Simulation summary

With DFT (PBEsol), we obtain for AlGa3PAs2Sb (P1) an incompressibility of 68 GPa.
Calculations on CuLaMgP₂ (P3m1) with DFT (PBEsol) yield an incompressibility of 83 GPa.
Calculations on Au₂ThNa₂Te₄ (C2/m) with DFT (PBEsol) yield an incompressibility of 21 GPa.
With PET-MAD-S 1.6 (machine-learned potential), we obtain for ordered In₀.₈Al₀.₂P₀.₂Sb₀.₈ (R3m) an incompressibility of 48 GPa.
Calculations on SnAu₇ (Fm-3m) with DFT (PBEsol) yield an incompressibility of 152 GPa.
With GFN1-xTB (tight binding), we obtain for ordered In₀.₄Al₀.₆P₀.₄As₀.₆ (R3m) an incompressibility of 64 GPa.
Calculations on Hg₄Zn₂Se₅Te (P3m1) with PET-OMAD-S (machine-learned potential) yield an incompressibility of 50 GPa.
Calculations on HfZr3CN2 (Imm2) with DFT (PBEsol) yield an incompressibility of 217 GPa.
With DFT (PBEsol), we obtain for SnSrSO₆ (P312) an incompressibility of 112 GPa.
Calculations on TlLiNa₂I₄ (Cmmm) with DFT (PBEsol) yield an incompressibility of 19 GPa.
Calculations on Hg₇S₂Se₃Te₂ (R3m) with DFT (PBEsol) yield an incompressibility of 49 GPa.
With rVV10, we obtain for SrIn2I4 (C2/m) an incompressibility of 13 GPa.
Calculations on ordered AuGaPSb₀.₅As₀.₅ (P2) with PET-OMAD-S (machine-learned potential) yield an incompressibility of 72 GPa.
With DFT (PBEsol), we obtain for Y3InC (Pm-3m) an incompressibility of 84 GPa.
Calculations on ordered GaP₀.₈Sb₀.₂ (Cm) with GFN1-xTB (tight binding) yield an incompressibility of 66 GPa.
Calculations on HfSc₂MgO₆ (R-3) with DFT (LDA) yield an incompressibility of 135 GPa.
Calculations on AuPd₃Pt₈ (C2/m) with DFT (r2SCAN) yield an incompressibility of 238 GPa.
Calculations on Zn₂MgK₂Se₄ (C2/m) with SevenNet-l3i5 (machine-learned potential) yield an incompressibility of 26 GPa.
With DFT (PBEsol), we obtain for Zn3Y6Al2In (Immm) an incompressibility of 68 GPa.
With DFT (PBEsol), we obtain for AlAu₆Mo (P4/mmm) (remark: not the ground state) an incompressibility of 166 GPa.
With EAM (force field), we obtain for Pd₂NiTi (P4/mmm) an incompressibility of 134 GPa.
With PET-MAD-S 1.6 (machine-learned potential), we obtain for Bi₃In₆Te₂Se (C2/m) an incompressibility of 49 GPa.
Calculations on SrPtGe2 (R-3m) with MACE-MPA-0 (machine-learned potential) yield an incompressibility of 68 GPa.
Calculations on Zn₂Hg₄S₃Se₃ (P3m1) with DFT (PBEsol) yield an incompressibility of 58 GPa.
With DFT (PBEsol), we obtain for Cu₂AgPt (P2/m) an incompressibility of 180 GPa.
Calculations on Cu₄BP (P4/mmm) with SevenNet-l3i5 (machine-learned potential) yield an incompressibility of 154 GPa.
Calculations on MgS₂O₆ (R3) with HSE06+D3(BJ) yield an incompressibility of 19 GPa.
With optB88-vdW, we obtain for IrLu (P6₃/mmc) an incompressibility of 124 GPa.
With MACE-MPA-0 (machine-learned potential), we obtain for MoW₄Ta (Cmm2) an incompressibility of 341 GPa.
With MACE-MPA-0 (machine-learned potential), we obtain for AgPd₂Sb (Fm-3m) an incompressibility of 110 GPa.
Calculations on Ni₄BP (P4/mmm) with SevenNet-l3i5 (machine-learned potential) yield an incompressibility of 191 GPa.
With DFT (PBEsol), we obtain for ZrSrSi₂O₇ (Cmcm) an incompressibility of 93 GPa.